Simulation summary

formula  system  method  remark  NQCC C_Q for ¹⁷O [MHz]
InGaZnO4 with an amorphous structure  O atom (bonded to 1 In, 2 Ga and 1 Zn at 1.86 to 2.29 Å), pristine, quenched model 5  HSE06 on r²SCAN geometries  such values missed their lab check; a learned potential made the glass  -3.39